Calculated properties

- TiAl3 [I4/mmm], Sb on Al's site, the lowest of the inequivalent sites, rich limits set by the pure elements or spontaneous vacancies, ignoring other compounds: optB86b-vdW on r2SCAN geometries (remark: not checked against measurements) heat of solution of bulk antimony at the Ti-rich limit -0.29 eV, heat of solution of bulk antimony at the Al-rich limit 0.25 eV
- Nb(110) (clean surface), ordered monolayer of the carboxylic acid C5H10O2 (R-COOH → RCOO* + ½ H2, R = butyl), molecular coverage 5.21 nm⁻², 2 per periodic cell: BEEF-vdW on rev-vdW-DF2 geometries (remark: this kind of calculation missed its lab check; such changes were mostly too negative; a carboxylate has bent over, and binds through its carbon too) work function difference (coated minus uncoated) -1.00 eV
- amorphous 1:4:1 indium-gallium-zinc oxide, O atom (bonded to 2 Ga; to 2 Ga and 1 Zn without the defect; 1.56 Å from the defect) at interstitial H (charge +1; as a hydroxyl; nearest metals Ga at 2.3 Å, Ga at 2.4 Å, Zn at 2.5 Å, Zn at 2.6 Å and Ga at 3.1 Å): r2SCAN (remark: not checked against measurements; a learned potential made the glass; without the cell's charged background, about 0.2 eV higher per unit of positive charge; with the core hole its sign may differ) initial-state ΔBE(O 1s) vs. the O mean in the defect-free film 0.19 eV, initial-state O 1s core-level binding energy shift relative to the same atom in the defect-free structure 0.34 eV
- additional O atom in a-Ru80P20, in one cell, at the highest saddle of the easiest endless path, with nearby atoms Ru 1.98, Ru 1.98, Ru 1.98, Ru 2.02, Ru 2.41 Å away, without zero-point energy: r2SCAN (remark: not checked against measurements; for H in metallic glasses such barriers are mostly above the measured ones; a learned potential made the glass) permeation activation energy E_P per atom relative to O2 gas in its triplet state 0.65 eV, diffusion barrier 1.53 eV